Computed values

* (110)-oriented B19 MoPt surface, slab thickness = 7.0 Å: DFT (PBEsol) average nearest-neighbor distance ⟨d$_{NN}$⟩ 2.616 Å, film thickness t from the outermost nuclear positions 5.615 Å, shortest interatomic distance d$_{min}$ 2.587 Å
* (001)-oriented Ti$_2$MoGe$_6$ surface [C222, orthorhombic], slab thickness = 6.7 Å: DFT (r2SCAN) average nearest-neighbor distance ⟨d$_{NN}$⟩ 2.626 Å, film thickness t from the outermost nuclear positions 4.655 Å, shortest interatomic distance d$_{min}$ 2.583 Å
* (110)-oriented VO$_2$ surface [Cmcm, orthorhombic], slab thickness = 14.0 Å: DFT (r2SCAN) average nearest-neighbor distance ⟨d$_{NN}$⟩ 1.736 Å, film thickness t from the outermost nuclear positions 12.31 Å, shortest interatomic distance d$_{min}$ 1.656 Å
* (001)-oriented ScW surface [P4/nmm, tetragonal], slab thickness = 7.5 Å: DFT (r2SCAN) average nearest-neighbor distance ⟨d$_{NN}$⟩ 2.775 Å, film thickness t from the outermost nuclear positions 4.863 Å, shortest interatomic distance d$_{min}$ 2.685 Å
* (100)-oriented Sr$_4$PbSe$_5$ surface [I4/m, tetragonal], slab thickness = 19.6 Å: hybrid DFT (HSE06) average nearest-neighbor distance ⟨d$_{NN}$⟩ 3.047 Å, film thickness t from the outermost nuclear positions 18.88 Å, shortest interatomic distance d$_{min}$ 2.885 Å
* (001)-oriented NiNbO$_4$ surface [C2/m, monoclinic], slab thickness = 18.4 Å: DFT (r2SCAN) average nearest-neighbor distance ⟨d$_{NN}$⟩ 1.856 Å, film thickness t from the outermost nuclear positions 17.09 Å, shortest interatomic distance d$_{min}$ 1.755 Å
* (10$\bar{1}$0)-oriented Sc$_4$PdNi$_2$Zn surface [R$\bar{3}$m, rhombohedral], slab thickness = 6.5 Å: DFT (r2SCAN) average nearest-neighbor distance ⟨d$_{NN}$⟩ 2.645 Å, film thickness t from the outermost nuclear positions 5.298 Å, shortest interatomic distance d$_{min}$ 2.402 Å
* (010)-oriented Ga$_6$P$_5$Sb surface [Cm, monoclinic], slab thickness = 5.9 Å: hybrid DFT (HSE06) average nearest-neighbor distance ⟨d$_{NN}$⟩ 2.323 Å, film thickness t from the outermost nuclear positions 4.278 Å, shortest interatomic distance d$_{min}$ 2.234 Å
* (10$\bar{1}$0)-oriented CaMgIn surface [P$\bar{6}$2m, hexagonal], slab thickness = 6.9 Å: DFT (r2SCAN) average nearest-neighbor distance ⟨d$_{NN}$⟩ 3.021 Å, film thickness t from the outermost nuclear positions 5.387 Å, shortest interatomic distance d$_{min}$ 2.926 Å
* (001)-oriented YZr$_5$In$_6$ surface [Immm, orthorhombic], slab thickness = 20.0 Å: DFT (r2SCAN) average nearest-neighbor distance ⟨d$_{NN}$⟩ 3.109 Å, film thickness t from the outermost nuclear positions 18.24 Å, shortest interatomic distance d$_{min}$ 3.033 Å
* (100)-oriented Ir$_3$Cu$_4$Al$_3$ surface [P2/m, monoclinic], slab thickness = 22.5 Å: DFT (r2SCAN) average nearest-neighbor distance ⟨d$_{NN}$⟩ 2.499 Å, film thickness t from the outermost nuclear positions 20.73 Å, shortest interatomic distance d$_{min}$ 2.423 Å
* (10$\bar{1}$0)-oriented V$_2$Ru surface [P$\bar{3}$m1, trigonal], slab thickness = 10.7 Å: DFT (r2SCAN) average nearest-neighbor distance ⟨d$_{NN}$⟩ 2.409 Å, film thickness t from the outermost nuclear positions 9.148 Å, shortest interatomic distance d$_{min}$ 2.289 Å
* (11$\bar{2}$0)-oriented Sr$_2$PdGa$_3$ surface [P$\bar{6}$m2, hexagonal], slab thickness = 4.3 Å: DFT (r2SCAN) average nearest-neighbor distance ⟨d$_{NN}$⟩ 2.632 Å, film thickness t from the outermost nuclear positions 2.836 Å, shortest interatomic distance d$_{min}$ 2.369 Å
* (010)-oriented Cd$_3$Se$_2$Te surface [Imm2, orthorhombic], slab thickness = 6.6 Å: hybrid DFT (HSE06) average nearest-neighbor distance ⟨d$_{NN}$⟩ 2.639 Å, film thickness t from the outermost nuclear positions 4.743 Å, shortest interatomic distance d$_{min}$ 2.597 Å
* Sn4GeSe10 [C2/m], sheet, 2 layers: HSE06+D3 average nearest-neighbor distance ⟨d$_{NN}$⟩ 2.645 Å, vertical height h between the lowest and highest atoms 9.563 Å, average layer spacing d$_{avg}$ 6.364 Å
* (001)-oriented VGe surface [P2$_1$3, cubic], slab thickness = 4.8 Å: DFT (r2SCAN) average nearest-neighbor distance ⟨d$_{NN}$⟩ 2.395 Å, film thickness t from the outermost nuclear positions 3.298 Å, shortest interatomic distance d$_{min}$ 2.287 Å